Computed values

| Crystal | Space group | System | Functional | Remark | Result |
|---|---|---|---|---|---|
| triclinic C$_{5}$H$_{6}$N$_{2}$O$_{5}$ | No. 2 | at 2 GPa | r²SCAN0 | - | calculated band gap 4.4 eV |
| cubic Zr$_{4}$Fe$_{7}$Ge$_{6}$ | No. 229 | +3% biaxial strain in the (001) plane | DFT-r2SCAN | - | density of states within about 0.4 eV of the Fermi energy 0.737 states/eV per atom; spin polarization near the Fermi level -39.52 %; largest local spin magnetic moment μ$_{spin}$ 2.740 μ_B; strain energy 12.02 meV per atom; average of the two in-plane principal stresses (tension taken as positive) 4.028 GPa |
| tetragonal Ti$_{3}$WCoAl$_{5}$ | No. 99 | - | DFT-PBEsol | - | average volume per atom 15 A^3/atom |
| orthorhombic ScY$_{2}$GaN$_{4}$ | No. 65 | - | SevenNet-l3i5 (machine-learned potential) | - | average volume per atom 13 A^3/atom |
| tetragonal Pb$_{3}$In$_{2}$O$_{6}$ | No. 139 | - | DFT-PBEsol | - | calculated min. direct gap 1.208 eV |
| tetragonal Hf$_{4}$MnCu | No. 123 | - | DFT (LDA) | - | density of states within about 0.2 eV of the Fermi energy 1.353 states/eV per atom; spin polarization near the Fermi level -11.41 %; largest local spin magnetic moment μ$_{spin}$ 0.212 μ_B |
| cubic HfRhCoGa | No. 216 | +3.6% shear strain between [110] and [001] | rMS-RPBEl | - | density of states within about 0.2 eV of the Fermi energy 0.291 states/eV per atom; average v$_{F}$ 4.632 10⁵ m/s; spin polarization near the Fermi level 92.68 %; largest local spin magnetic moment μ$_{spin}$ 1.117 μ_B |
| triclinic C$_{10}$H$_{14}$N$_{4}$NiO$_{10}$ | No. 2 | at 2 GPa | DFT-HSE06 | doubtful | directional harmonic mean hole mass ⟨1/m$_{h}$*⟩⁻¹ 4.713 mₑ |
| tetragonal Fe$_{4}$N$_{3}$ | No. 139 | spins alternating (100) planes | DFT-HSE06 | - | largest local spin magnetic moment μ$_{spin}$ 3.138 μ_B |
| cubic CaMnAu$_{2}$ | No. 225 | - | SevenNet-l3i5 (machine-learned potential) | - | formation energy per atom -0.4 eV/atom |
| orthorhombic Cd$_{2}$GeO$_{4}$ | No. 55 | on the lattice of Cd2SnO4 | DFT-r2SCAN | - | bulk modulus B 104 GPa |
| FeIr2Rh | I-4m2 | - | vdW-DF-cx | - | magnetic moment per atom 0.7 μB/atom |
| rhombohedral Lu$_{2}$SnSe | No. 166 | - | r²SCAN+D3(BJ)-ATM | - | formation energy per atom -1.3 eV/atom |
| tetragonal BaLaTi$_{2}$S$_{5}$ | No. 123 | - | SevenNet-l3i5 (machine-learned potential) | without LO-TO splitting | highest optical phonon frequency at Γ 403 cm⁻¹ |
| tetragonal Cu$_{4}$AgAl$_{5}$ | No. 123 | +2.4% uniaxial strain along [110] | HSEsol | - | calculated band gap 0.0 eV |
| Sn2Cd2SeTe3 | R-3m | - | PET-OMAD-S (machine-learned potential) | - | average volume per atom 28 A^3/atom |